[HISS] Pd5Ge (C2/m), at the lattice parameters of Cu5Ge: calculated band gap = 0.00 eV